compound	space group	system	theory	calculated minimum direct band gap [eV]
rhombohedral Mg1 Pb4 S5	R-3m	at p = 2 GPa	HISS	1.139
rhombohedral C7 Si6 Sn1	R3m	-	HISS+SOC	3.952
orthorhombic C6 Si5 Sn1	C222	-	hybrid DFT (HSE06)	2.356
cubic F6 Ga1 Sc1	Fm-3m	at the lattice parameters of ScAlF6	DD-r²SCANH	13.47